Computed values

Q: What does DFT-HSE06 give for Ag2InBr5 (Cmcm, No. 63)?
A: The calculated smallest direct gap is 2.270 eV.

Q: What does AK13 give for CsInS2 (R-3m, No. 166) (keeping the CsScS2 lattice)?
A: The calculated smallest direct gap is 3.335 eV.

Task: estimate the DFT-PBEsol result for MgBeGe2P4 (I-4, No. 82) (keeping the MgBeSi2P4 lattice).
Answer: calculated smallest direct gap 1.055 eV

Task: estimate the HSE06+D3 result for HfClI3 (P63mc, No. 186) (keeping the TiClI3 lattice).
Answer: calculated smallest direct gap 3.961 eV

Q: What does SCAN0 give for C8H12N4 (P-1, No. 2) (under uniaxial strain of +2.4% in the [001] direction)?
A: The calculated smallest direct gap is 5.997 eV.

Task: estimate the DD-RSH-CAM result for Al3BP3Sb (Amm2, No. 38).
Answer: calculated smallest direct gap 1.518 eV

Q: What does PBE0 give for Cu2GaAlO4 (P-3m1, No. 164) (-0.8% biaxial strain parallel to (0001))?
A: The calculated smallest direct gap is 4.022 eV.

Q: What does DFT-HSE06 give for Zr3GeO8 (I-42m, No. 121) (under uniaxial strain of +1.6% in the [001] direction)?
A: The calculated smallest direct gap is 6.017 eV, the energy relative to the unstrained cell is 2.311 meV/atom and the uniaxial stress, positive in tension is 4.455 GPa.